First-principles data

We ran r²SCAN+rVV10 on Sn-doped zinc-blende Zn0.67Mg0.33O (2.08% of cation sites) with 2.08% compensating cation vacancies (fully relaxed, single Zn30Mg16SnO48 SQS) and found that its O effective coordination number is 3.9 and its mean interatomic distance from O to its bonded neighbors is 1.966 angstrom.
We ran DFT (r2SCAN) on a Ga atom (with a share of the trapped electrons; neighbours O at 1.88, 1.92 and 1.99 Å; nearest metal Zn at 2.55 Å; 1.58 Å from the defect) at an O vacancy holding one H (charge -1; as H on metal; the missing O was bonded to 1 Ga and 2 Zn; nearest metals Zn at 1.6 Å, Ga at 1.6 Å, Zn at 2.2 Å, Zn at 2.6 Å and In at 3.3 Å) in amorphous oxide with a metal composition of In:Ga:Zn = 2:1:1 (remark: such values missed their lab check; a learned potential made the glass; the structure isn't a minimum in HSE06; it may ionize in a larger cell; metals trap two of the electrons, and in HSE06 such forms are almost never as stable as charge +1) and found that its ⁷¹Ga quadrupolar coupling constant C_Q is -19.1 MHz and its asymmetry ηQ of the quadrupole coupling tensor is 0.83.
When Zn_{Si}-Zn_{Si} in diamond cubic elemental silicon (charge 0, spin 1, about D3d symmetry, nucleus: Si with 4 Si at 2.36 Å, 2.36 Å from the atom with the most spin, mean of 6 alike) is calculated with hybrid DFT (HSE06) (remark: the ground state is unsure; probably depends on the cell's size; the isotropic part lacks core polarization), the Si-29 contact hyperfine constant is 0.86 MHz and the anisotropic ²⁹Si hyperfine constant b (A∥ = a + 2b) is -0.63 MHz.
We ran r²SCAN+rVV10 on wurtzite Al0.75Sc0.25N with La on 8.33% of the cation sites ((0001) film at 0% biaxial strain, one quasi-random Al32Sc12La4N48 cell, uniform polarization reversal through the layered hexagonal structure) (remark: not checked against measurements) and found that its switching barrier Eb is 343.7 meV per formula unit, its ΔE between final and initial polarization states, E_final − E_initial, with dopants kept on their original sites is 23.3 meV per formula unit and its spontaneous polarization Ps (half the switched charge along c) is 110.6 μC cm⁻².
When the etch step (*Ge)2(*GeF)GeF → the surface without it + GeF2(g) (GeF2 leaving, with its neighbour's F; once the site has reacted with 1 F2) on p(2×2) asymmetric-dimer reconstruction of bare Ge(100) (in-plane supercell area: 1.28 nm2) is calculated with RPBE//r²SCAN+rVV10 (remark: r2SCAN+rVV10 missed its lab check on desorption; for the first to leave a perfect terrace), the ΔE_rxn including desorption of the products is 1.97 eV and the reaction energy of the product desorption step is 0.44 eV.
We ran DFT (r2SCAN) on the point defect Pd_{Zr} in baddeleyite (zirconium oxide) (charge state -2) and found that its QTAIM charge of a single Zr atom 3.2 Å away from the defect centre is 2.65 e, its QTAIM charge of a single O atom 3.2 Å away from the defect centre is -1.31 e, its average partial charge from Bader analysis of 4 zirconium atoms 3.6 Å away from the defect center is 2.65 e, its average partial charge from Bader analysis of 2 zirconium atoms 4.1 Å away from the defect center is 2.65 e and its QTAIM charge of a single Zr atom 4.6 Å away from the defect centre is 2.64 e.
When an ordered monolayer of the silanetriol C7H10O3Si (O-H* + R-Si(OH)3 → O-Si(OH)2R* + H2O, R = benzyl) on α-cristobalite SiO2(101) (4.9 single silanols/nm²) is calculated with optB88-vdW on rev-vdW-DF2 geometries (remark: this kind of calculation missed its lab check; the silanes aren't cross-linked), the optimal packing density in terms of energy per molecule, comparing 2.45 and 4.9 is 2.45 molecules/nm².
When gaseous S(OH)⁺ (triplet, cation of: hydroxosulfur) is calculated with B2GP-PLYP-D3(BJ)//ωB97X-D3(BJ) (remark: the singlet is spin-contaminated, so the true gap is probably about twice this), the triplet-to-singlet electronic energy change is 0.32 eV.
We ran DFT (r2SCAN) on substitutional F at the O site in a-InGaZnO with In:Ga:Zn = 1:3:2 (charge -1, as a fluoride ion, with two electrons trapped near it, with F bonded to Ga at 1.94 Å, Ga at 2.25 Å, In at 2.64 Å) (remark: a learned potential made the glass; in a larger cell the conduction band may take its electrons) and found that its harmonic frequency of the defect's highest localized mode with the host clamped is 370 cm-1 and its net Bader charge of that fluorine atom is -0.81 e.
When a random bcc Mo0.75Ta0.25 alloy is calculated with DFT (r2SCAN), the mean Bader charge of Mo is -0.16 e and the mean Bader charge of Ta is 0.47 e.
We ran r²SCAN+rVV10 on a surface In atom (bonded to 4 O; 4.2 Å below the adsorbate-free surface's top heavy atom) beside reacted F2 (split into F (on Ga and Zn) and F (on Zn)) on bare amorphous InGaZnO4 (coverage 0.86 per nm²) (remark: one small patch, and a learned potential made the glass; other products may be lower) and found that its shortest In-O bond distance is 2.04 angstrom and its max. In-O bond distance is 2.09 angstrom.
When gaseous Sc(MeCp) (name: (methylcyclopentadienyl)scandium) is calculated with ωB97M-V without VV10//ωB97X-D3(BJ), the permanent electric dipole moment is 0.34 D.
We ran optB88-vdW//r²SCAN+rVV10 on the reaction BuSH → SBu* + H* (by S-H scission; BuSH = butanethiol) on w-CoO(0001) with a bridging OH density of 5.7 × 10¹⁴ cm⁻² (Co native oxide model) (1.40 nm² periodic slab model) (remark: r2SCAN+rVV10 missed its lab check on barriers; a lower path may exist; an unconfirmed saddle; this method nearly closes the oxide's gap) and found that its transition-state energy referenced to the reactants at infinite separation is -0.94 eV.
We ran HSE06 on r²SCAN geometries on an In atom (bonded to 5 O; 3.11 Å from the defect) at interstitial H (charge -1; as a hydroxyl; nearest metals Ga at 2.4 Å, In at 2.8 Å, In at 2.9 Å, In at 3.1 Å and Ga at 3.1 Å) in amorphous oxide with a metal composition of In:Ga:Zn = 3:2:1 (remark: such values missed their lab check, which had only other elements; a learned potential made the glass; metals trap two of the electrons, and in HSE06 such forms are almost never as stable as charge +1; includes a lasting rearrangement of the glass) and found that its indium-115 quadrupolar coupling C_Q is -152 MHz.
We ran PBE0-D3(BJ)/SMD//B3LYP-D4 on OH⁻-induced splitting of ScF2(H2O)-OSc(OH)2(H2O) (Sc2O3 model cluster) at its Sc–O bond under aqueous conditions (hydrolysis in 1 M etchant with 3 extra explicit solvent waters) (remark: this method missed its lab check; the metal has fewer neighbors than in many solids, so may react far more easily than its film; the metal may hold too few waters; ωB97M-V's barriers on metals are below measured ones; forms with a further bridge, which can be much lower, were left out) and found that its Δ‡G at 25 °C (greatest increase from the reactants or any preceding local minimum) is 44.9 kJ mol⁻¹ and its log10(k_Eyring/s⁻¹) per bond at 25 °C with 1 mol/L etchant is 4.9.
We ran ωB97M-V without VV10//ωB97X-D3(BJ) on gaseous GaF3(NHMe2) (name: (dimethylamine)trifluorogallium) (remark: not checked against measurements) and found that its isotropic static electronic polarizability is 8.80 Å^3.
When an ordered substitutional alloy with Be occupying 1/8 of the Al sites in aluminium nitride (AlN) (space group P6_3mc, hexagonal) (wurtzite, charge-neutral Al7BeN8 supercell, space group P3m1, (10-10)[-12-10] shear, other stress components relaxed) is calculated with DFT-PBEsol, the shear stress (true) at 21% applied shear strain is 14.4 GPa and the shear stress (true) at 24.5% applied shear strain is 14.0 GPa.
We ran ωB97M-V/SMD//B3LYP-D4 with no outer waters on the aqueous conversion of [Ga(NO2)(H2O)5]²⁺ (octahedral, singlet, ligand bound by 1 O) to [Ga(NO2)(H2O)4]²⁺ (capped octahedral, singlet, ligand bound by 1 N and 2 O) (balanced by liquid water; ligand, in any protonation state: nitrite) (remark: not checked against measurements) and found that its change in standard Gibbs free energy at 25 °C is 8.0 kJ mol⁻¹.
When the gas-phase reaction Al(CH3CH2CH2CH2)(CH3)2 → AlH(CH3)2 + CH3CH2CHCH2 is calculated with ωB97M(2)//PBE0-D3(BJ) (remark: the same calculation in ωB97M-V missed its lab check), the ΔH_rxn at 298 K is 116.0 kJ mol⁻¹.
When the reaction [C11H19O2]* + Ru(tmm)(CO)3 → [C11H19O2]Ru(tmm)(CO)2* + CO (Ru(tmm)(CO)3 = tricarbonyl(trimethylenemethane)ruthenium) at a full inhibitor layer of 2,2,6,6-tetramethyl-3,5-heptanedione (enol) (bound by Hthd + NH2* → C11H19O2* + NH3; 1.7 per nm²), less one molecule per cell, on a-Si3N4 surface bearing 4.3 NH2 groups and 4.3 NH groups per nm² (1.16 nm² periodic slab model) is calculated with r²SCAN+rVV10 (remark: an unconfirmed saddle; one patch of a glass that a learned potential made; the reference layer relaxed to a lower form; the slab has a lower form), the transition-state Bader charge of the reacting O atom is -1.22 e, the transition-state Bader charge of the reacting Ru atom is 0.90 e and the transition-state Bader charge of the reacting C atom is 1.15 e.
When the point defect V_{Rh} in cubic rhodium aluminide (RhAl) (space group Pm-3m, cubic) is calculated with r²SCAN + dilute-defect thermodynamics (remark: not checked against measurements), the E_f,eff (low T, stoichiometric composition) is 0.82 eV.
When Si migration by the interstitial mechanism in HfO2 (space group Pca21) (path: the lowest for long-range travel along one line, charge 0) is calculated with DFT (r2SCAN) (remark: a rival form or path lies close; not checked against measurements), the migration volume (positive if pressure raises the barrier) is 10.0 Å^3, the rate of change of the diffusion barrier with equibiaxial tensile strain in the (001) plane is -131 meV/% and the dE_m/dε (uniaxial stress ∥ [100], tensile ε > 0) is 8 meV/%.
We ran LAK on r²SCAN geometries on a Zn atom (bonded to 5 O at 1.97 to 2.24 Å) in amorphous ternary oxide containing gallium and zinc in a mole ratio of 1 to 1 (undefected host, quenched structure no. 2) (remark: such values missed their lab check; a learned potential made the glass) and found that its electric quadrupole interaction constant C_Q(⁶⁷Zn) is 23.9 MHz.
When an O atom (neighbours Ga at 1.92 Å (which has 5 O), In at 2.05 Å (5 O), In at 2.12 Å (6 O)) in amorphous oxide with a metal composition of In:Ga:Zn = 2:2:1 (undefected host, quenched structure no. 4) is calculated with HSE06 ΔSCF on r²SCAN geometries (remark: not checked against measurements; a learned potential made the glass), the oxygen 1s core-level binding energy minus its mean value in the film without defects is -0.56 eV.
When an O atom (bonded to 4 In; 2.54 Å from the defect) at interstitial H (charge -1; as H on metal; nearest metals In at 1.9 Å, In at 1.9 Å, In at 2.7 Å, In at 2.7 Å and In at 3.4 Å) in In2O3 (amorphous) is calculated with HSE06 on r²SCAN geometries (remark: such values missed their lab check; a learned potential made the glass; usually not the lowest form at this charge; includes a lasting rearrangement of the glass), the C_Q (e²qQ/h) of ¹⁷O is -2.35 MHz.
We ran transition-state theory on r²SCAN+rVV10 on one He atom in amorphous TiO2 (at one cell's bottleneck, in a ring of 5 Ti and 5 O atoms, centred 1.63 Å from the nearest atom of the undisturbed glass, closest contact He to O 2.17 Å) (remark: not checked against measurements; a learned potential made the glass; bonds of the glass change; uncertain by an order of magnitude or more; a real film may be far more permeable) and found that its cell-specific log10 permeability (mol/(m s Pa), dilute gas, T = 25 °C) is -29.7, its cell-specific log10 permeability (mol/(m s Pa), dilute gas, T = 200 °C) is -23.6 and its cell-specific log10 permeability (mol/(m s Pa), dilute gas, T = 400 °C) is -20.6.
When the dipolar dissociation (DD) channel e⁻ + ZrCl(OH)3 → [OH]⁻ + [ZrCl(OH)2]⁺ + e⁻ (gas phase) is calculated with CCSD(T)//ωB97X-D3(BJ) (remark: not checked against measurements), the thermochemical onset at 0 K is 10.57 eV.
When the gas-phase dissociative ionization e⁻ + InCl(NMe2)2 → In(NMe2)2⁺ + Cl + 2 e⁻ is calculated with r²SCAN-D4//ωB97X-D3(BJ) (remark: not checked against measurements; a ground state's spin is unsure), the thermochemical onset at 0 K is 10.37 eV.
When the ligand transfer F* + Si(CH3)4 → CH3* + SiF(CH3)3, which hands CH3 to a top Ga atom (originally bonded to 5 F) on GaF3(01-12) at its fivefold site (2.01 nm² cell) is calculated with r²SCAN+rVV10 (remark: this method missed its lab check on barriers), the E(TS) − E(adsorbed state) is 0.76 eV, the energy of the TS referenced to the separated reactants is -0.34 eV, the reverse barrier from the adsorbed products is 1.28 eV and the overall activation energy with desorption included, taken as the largest climb from any state to a later one is 1.55 eV.
When the gas-phase dissociative electron attachment e⁻ + CClBr2I → CClBrI + Br⁻ is calculated with B2GP-PLYP-D3(BJ)//ωB97X-D3(BJ) (remark: not checked against measurements), the thermochemical onset at 0 K is -1.02 eV.
When an isolated slab of 6 cation layers cleaved from bulk rutile SnO2 (P42/mnm) along the (100) plane (relaxed in-plane lattice parameters, as-cut surface areas, clean surfaces) is calculated with PBEsol on r²SCAN+rVV10 geometries (remark: not checked against measurements), the surface energy σ (mean of both faces) is 1.24 J m-2, the energy with the rutile-structured bulk (P42/mnm) taken as zero is 391.0 meV per cation and the vacuum-level difference ΔE_vac between the two sides (absolute value) is 0.00 eV.
We ran r²SCAN+rVV10 on the etch reaction AlF3(s) + 2 Hhfac(g) → AlF(hfac)2(g) + 2 HF(g) of bulk AlF3 (space group R-3c) and found that its total reaction energy per atom removed is 2.36 eV.